r2SCAN+rVV10 gives tetragonal PdCs₂Br₄Cl₂ (I4/mmm) a distance to the next valence band of 0.34 eV. DFT (r2SCAN) predicts that LaPtZn2Si (Imm2) has a states at the Fermi level of 0.47 per eV per atom. r2SCAN+rVV10 shifted to the HSE06 gap gives tetragonal Rb₂MgBr₄ (rubidium magnesium bromide) (I4/mmm) a refractive index at long wavelengths of 1.71, an electronic permittivity of 2.92, a refractive index at 589 nm of 1.74, a birefringence at long wavelengths of 0.003, a birefringence at 589 nm of 0.003 and a Abbe number of 36. DFT (r2SCAN) gives tetragonal YPd₂B₂C (yttrium palladium borocarbide) (I4/mmm) a unscreened plasma energy of free electrons of 5.01 eV, a least unscreened plasma energy over polarisations of 4.89 eV, a lowest plasmon of 13.52 eV, a sunlight absorbed by an opaque piece of 48 %, a daylight through a 10 nm film of 42 % and a width of hyperbolic range of 0.00 eV.